compound; theory; remark; result
substitutional F at the O site in amorphous InGaZnO4; DD-PBE0; "a learned potential made the glass; not checked against measurements; a lower hop is often missed; one hop doesn't show how mobile it is; the sites that gave a value needn't be typical"; σ(Em,min) over sites, F single hop, q = +1 0.51 eV
interstitial O in amorphous In-Ga-O with an In/Ga atomic ratio of 1/2; HISS; "a learned potential made the glass; not checked against measurements; it may sooner change its charge at some sites; a lower hop is often missed"; standard deviation over sites of the lowest single-hop barrier (charge -2, the spare oxide ion moves on) 0.37 eV